First-principles data

| Compound | Symmetry | System | Method | Remark | Ionization potential [eV] |
|---|---|---|---|---|---|
| ordered GaP0.6As0.4(100) surface | C2 | film 8.7 angstroms in thickness | DFT-PBEsol | - | 4.9 |
| PtSn2Nb2S10 | Cm | sheet, layer count 1 | HISS | - | 6.1 |
| ordered Zr0.25Ti0.75Se2 | R-3m | sheet, 2-layer slab | HSE06+D3(BJ) | - | 5.5 |
| Ag2HgSI2(100) surface | Cmc21 | film 6.8 angstroms in thickness | DFT-r2SCAN | - | 6.2 |
| Ra2LaOsO6(110) surface | Fm-3m | film 6.1 angstroms in thickness | HSEsol | not the ground state; doubtful: this k-mesh is coarse for a metal | 3.6 |
| Rb2NiSb2 | Cmcm | (100) surface, 11.0 Å film | HISS+SOC | - | 3.3 |
| KScTi2O6(001) surface | C2/c | film 8.8 angstroms in thickness | DFT-HSE06 | - | 6.8 |
| Cu2HgGeS3Te | Cm | (010) surface, 4.0 Å film | BEEF-vdW | - | 5.9 |
| GaAlPAs(11-20) surface | P3m1 | film 5.9 angstroms in thickness | DFT-PBEsol | - | 5.5 |
| Ga3AlN2As2 | Cm | (010) surface, 5.3 Å film | DFT (LDA) | - | 5.2 |
| SrCaAg2As2(11-20) surface | P-3m1 | film 11.1 angstroms in thickness | DFT-r2SCAN | - | 3.8 |
| Hf2ZrS4Se2 | Cm | sheet, 2-layer slab | HSE06+D3 | doubtful | 6.5 |
| ordered In0.6Ga0.4P(100) surface | I-4m2 | film 6.0 angstroms in thickness | DFT-r2SCAN | - | 5.4 |
| NaLi2AsO4(010) surface | Pmn21 | film 10.4 angstroms in thickness | HISS | - | 8.1 |
| Ag2CdGeSe3Te(010) surface | Cm | film 4.2 angstroms in thickness | GAM | - | 5.4 |
| ZrS2IBr | P-1 | sheet, 2 layers | r2SCAN+D3(BJ) | - | 6.3 |